Sn2BiNbO6 [Amm2]; mBJ (remark: doubtful); mean electron mass: 0.80 electron masses
In2GaP3 [P3m1], +0.75% uniaxial strain along [0001]; GLLB-SC; mean electron mass: 0.10 electron masses
SnGeSSe [Pm, #6], (001) plane strained biaxially by +1.5%; DFT-LDA (remark: doubtful: the k-points may have missed a band edge, or a crossing of bands); mean electron mass: 0.33 electron masses
Ga2AlBAs4 [Pm], -1.5% uniaxial strain along [100]; revPBE+D3(BJ); mean electron mass: 0.20 electron masses
ZrHfN2O [Cm, #8], (010) plane strained biaxially by +1.5%; GGA-PBEsol (remark: doubtful: the k-points may have missed a band edge, or a crossing of bands); mean electron mass: 1.82 electron masses
sillimanite (Al2SiO5) [Pnma]; rSCAN; mean electron mass: 0.42 electron masses
Ti2SrPbO6 [P4mm, #99], uniaxial strain ε = +1.5% along [110]; WC (remark: doubtful); mean electron mass: 0.61 electron masses
Zn3SSe2 [P3m1, #156], uniaxial strain ε = +1% along [1-100]; GLLB-SC; mean electron mass: 0.15 electron masses
tetragonal LiH2N, +2.25% shear deformation between [001] and [110]; GGA-PBEsol; mean electron mass: 0.55 electron masses
TiO2 [P4_2/mnm, #136], using the SnO2 cell parameters; GGA-PBEsol (remark: doubtful); mean electron mass: 1.04 electron masses [experiment: unstrained TiO2 (anatase, I41/amd): electron mass 1 m_e (approximate)]
ScLaO3 [P3m1, #156]; r²SCAN; mean electron mass: 1.02 electron masses
cubic TaKO3; r²SCAN; mean electron mass: 0.42 electron masses [experiment: electron mass 0.69 m_e (perovskite)]
SnGe3Se4 [Pm]; GLLB-SC; mean electron mass: 0.24 electron masses
WSe2, two-dimensional (2D) nanosheet; GFN1-xTB (tight binding); mean electron mass: 0.47 electron masses
rock-salt BaO [Fm-3m, #225], external pressure of 1 GPa; GGA-PBEsol; mean electron mass: 0.47 electron masses [experiment: BaO (phase not stated) at ambient pressure: electron mass 0.86 m_e (500 to 700 K, polaron, Hall mobility)]
In2Ga3P2As3 [Imm2], -4.5% uniaxial strain along [001]; DFT-LDA (remark: doubtful: the gap is so narrow that the bands may be inverted); mean electron mass: 0.02 electron masses
Ge2HfSnO6 [I4mm, #107], external pressure of 6 GPa; r²SCAN; mean electron mass: 0.48 electron masses
Mg7SSe6 [Imm2, #44]; GGA-PBEsol; mean electron mass: 0.19 electron masses
CSi3O8 [Fmm2, #42]; GGA-PBE; mean electron mass: 0.60 electron masses
SiGe3 [P3m1, #156]; DFT-LDA (remark: doubtful: the gap is so narrow that the bands may be inverted); mean electron mass: 0.13 electron masses
Pb3MgO4 [I4mm, #107]; rev-vdW-DF2; mean electron mass: 0.49 electron masses
Bi4Sb2Te9, two-dimensional (2D) nanosheet; GGA-PBEsol; mean electron mass: 0.09 electron masses
InZnGaO4 [R3m, #160], external pressure of 7.5 GPa; mBJ; mean electron mass: 0.34 electron masses [experiment: InZnGaO4 (amorphous) at ambient pressure: electron mass 0.34 m_e]
Al7GaN8 [P3m1, #156]; GGA-PBE; mean electron mass: 0.31 electron masses